First-principles data

At the r2SCAN with semicore states level, an O atom (bonded to 2 In and 1 Ga at 1.91 to 2.05 Å) in amorphous ternary oxide containing indium and gallium in a mole ratio of 2 to 1 (defect-free, melt-quenched sample 5) (remark: such values missed their lab check; a learned potential made the glass) shows a C_Q (e²qQ/h) of ¹⁷O of 4.30 MHz.

According to HSE06 on r2SCAN+rVV10 geometries, Hf0.5Zr0.5O2, tetragonal, S.G. P42/nmc, 12.5% of cation sites occupied by Ce (epitaxial constraint: polar phase (111), biaxial strain +2%, orientation of lowest energy for this phase, 1 SQS, Hf14Zr14Ce4O64) (remark: the same calculation in r2SCAN+rVV10 missed its lab check; the tetragonal cell is distorted, and is tetragonal only on average) has an energy relative to the polar orthorhombic Pca2_1 film of 12.4 meV per formula unit.

According to r2SCAN ΔSCF on HSE06 geometries, an O atom (bonded to 3 Al at 1.80 to 2.09 Å; 3.9 Å from the defect's centre; 2.7 Å into the amorphous Al2O3 from the interface) at interstitial H (charge +1; 0.1 Å into the amorphous Al2O3 from the interface) in a stack of a-Al2O3 on a-SiO2 (remark: atoms' shifts narrowly missed their lab check; one small model of the interface; includes a wider rearrangement of the stack) has an O 1s binding energy shift with respect to the same atom without the defect of 1.34 eV.

At the optB86b-vdW on r2SCAN geometries level, Ti incorporated on the Hf sublattice in hafnium carbide (space group #225) (chemical-potential range limited by precipitation of the pure elements or by vacancies forming spontaneously, without other compounds as competing phases) (remark: not checked against measurements) shows a Ti impurity formation energy in the Hf-rich limit, referenced to bulk Ti of -0.12 eV and a Ti impurity formation energy in the C-rich limit, referenced to bulk Ti of -1.54 eV.

At the r2SCAN+rVV10 level, a bilayer of GaSe-type GaInTe2 (Te-Ga-In-Te from the bottom) on GaSe-type GaInTe2 (Te-In-Ga-Te from the bottom) in AbbA BccB stacking (registry given bottom first, anions in caps) (remark: not checked against measurements) shows an interlayer distance between facing atomic planes of 3.479 Å, an electrostatic potential offset between vacuum plateaus (top minus bottom) of -48.3 mV, an interlayer C-mode frequency (rigid-layer approximation) of 12.1 cm^-1, an interlayer breathing frequency ω_LB in the rigid-layer model of 19.7 cm^-1, a ΔV (electrostatic potential averaged over atomic sites, top layer − bottom layer) of -49.5 mV and an electron transfer from the bottom layer to the top layer of 1.53 ×10¹² cm⁻².

At the harmonic transition-state theory on r2SCAN+rVV10//rev-vdW-DF2 level, the elementary step cyclo[C(CH3)(SiH2)CHCHCHCH]* → cyclo[C(CH3)(SiH)CHCHCHCH]* + H* on ScSi(010) (Sc/Si termination, lattice parameters c < a < b) (remark: the same calculation in rev-vdW-DF2 missed its lab check on barriers) shows a log10(k_f/s⁻¹) at 200 °C of 8.0, a log10(k_f/s⁻¹) at 300 °C of 8.9, a log10(k_f/s⁻¹) at 400 °C of 9.6 and a log10 k_b (s⁻¹ per site, unit coverages) at 300 °C of 7.5.

At the r2SCAN+rVV10 + harmonic transition-state theory on rescaled rev-vdW-DF2 geometries and vibrations level, inward diffusion of F at the Si-terminated ZrSi2(021) surface (axes c < a < b, the most weakly bound atom of an adsorbed layer of 4.9 F atoms/nm² (3 per cell), with the others left on the surface, from its most stable site on the surface to that up to 2.58 Å deep) (remark: not checked against measurements; the saddle leads to a state with another adatom moved) shows a log₁₀ k (T = 200 °C, k in s⁻¹) of -26.1, a log₁₀ k (T = 300 °C, k in s⁻¹) of -19.4 and a log₁₀ k (T = 400 °C, k in s⁻¹) of -14.8.

According to HSE06, Er incorporated on the Al sublattice in ordered In0.25Al0.75As (space group #215) (ordered alloy, chemical potentials referenced to the elemental phases) (remark: the guest's 4f shell is frozen; not checked against measurements) has a formation energy (E_F = E_g/2) of -0.43 eV, a stable charge state q at midgap E_F of 0.00 e and a formation energy E_f of the defect with charge 0 for a Fermi level at the top of the valence band of -0.43 eV.

At the r²SCAN level, a pair of substitutional cobalt (replacing copper) and interstitial carbon atoms in copper (space group #225) (108-site supercell, pair separation 1.77 Å, 4 common host neighbors, C coordinated by 5 Cu) shows a change in relaxation volume upon pair formation of -1.8 Å³, a max. displacement of a matrix atom of 0.13 Å, a Co Bader charge of 0.23 e, a shortest cobalt-copper distance of 2.49 Å, an off-centre shift of cobalt relative to its lattice site of 0.09 Å and a C Bader charge of -0.91 e.

According to HISS, C incorporated on the O sublattice in rutile tin dioxide (net moment 0 μB in the +4 state and 1 μB in the +3 state, metastable atomic configuration in the +4 and +3 states) (remark: it has rearranged away from the named sites; one charge is never the lowest (negative U); the same atoms are lower as another defect; an unsure charge correction; such values missed their lab check) has a vertical absorption energy for exciting an electron from the defect at charge +3 to the conduction band of 3.01 eV and an E_em^vert (h⁺ capture, initial q = +3) of 1.04 eV.

According to r2SCAN ΔSCF on r2SCAN+rVV10 geometries, a Zn atom (bonded to 2 C, and to N of the surface) of intact adsorbed ZnMe2 on TiN(100) (clean surface) (adsorbed at a surface density of 0.86 × 10¹⁴ per cm²) (remark: its lab check passed, but had no case like this; its calibration, in a metal, may not carry over) has a binding energy of the Zn 2p3/2 photoemission line (zero at the Fermi level, calibrated using one measured line) of 1022.07 eV.

According to HISS, Te incorporated on the As sublattice adjacent to an As vacancy in gallium arsenide (total spin moment of 1 μB in the +1 charge state and 0 μB in the 0 charge state) (remark: one charge is never the lowest (negative U); other motions may carry the capture; one vibration describes it poorly; from an extrapolated curve; such barriers missed their lab check, and real ones can be far lower) has a nonradiative electron capture barrier in the Marcus approximation, charge state +1 before capture of 0.08 eV.

According to ωB97M-V/SMD//B3LYP-D4, the wet-etch step in which aqueous H2PO4⁻ breaks the Si-O bond of the SiO2 cluster model Si(OSiH3)3-OSiH3 (3 additional explicit water molecules, 1 M etchant, associative mechanism) (remark: this method missed its lab check) has a reactant-complex free energy at 25 °C, referenced to the free reactants of 27.2 kJ mol⁻¹, a Gibbs free energy change at 25 °C from the separated reactants to transition state 1 (Si-O bond-forming step) of 52.4 kJ mol⁻¹, a G(adduct intermediate) − G(separated reactants) at 25 °C of 34.7 kJ mol⁻¹, a ΔG(TS2, Si–O cleavage + H transfer) vs. separated reactants at 25 °C of 59.7 kJ mol⁻¹ and a relative Gibbs energy of the post-reaction complex (25 °C, separated reactants as zero) of 19.5 kJ mol⁻¹.

At the ωB97M-V/C-PCM//B3LYP-D4 level, H3PO4-induced Si–N bond rupture in SiH3–NHSiH3 (a model compound for polysilazane or hydrogen-rich nitride) in aqueous media (3 additional explicit water molecules, 1 M etchant, associative mechanism) (remark: this method missed its lab check) shows a reactant-complex free energy at 25 °C, referenced to the free reactants of 28.1 kJ mol⁻¹, a G(adduct intermediate) − G(separated reactants) at 25 °C of 0.7 kJ mol⁻¹, a ΔG‡(TS2) with respect to the separated reactants for Si–N bond scission at 25 °C of 12.1 kJ mol⁻¹ and a relative Gibbs energy of the post-reaction complex (25 °C, separated reactants as zero) of -24.1 kJ mol⁻¹.

According to ωB97M-V/SMD//B3LYP-D4 with no outer waters, aqueous [Au(C3H2O4)2]⁻ (square planar, singlet, ligand bound by 4 carboxyl O; ligand, in any protonation state: malonate) has a HOMO energy of -10.428 eV, an ε_LUMO (orbital may be diffuse) of -1.262 eV, a continuum solvation energy of -230.6 kJ mol⁻¹ and a dipole moment (origin at the center of mass) of 4.69 D.

At the HSE06 level, N incorporated on the O sublattice in hafnium silicate (space group #141) shows a shortest N–O bond length, q = +5 of 1.17 Å, a displacement of N from the lattice site in charge state +5 of 1.66 Å, a shortest N–O bond length, q = +4 of 1.15 Å, a displacement of N from the lattice site in charge state +4 of 1.25 Å, a shortest N–Si bond length, q = 0 of 1.71 Å and a displacement of N from the lattice site in charge state 0 of 0.01 Å.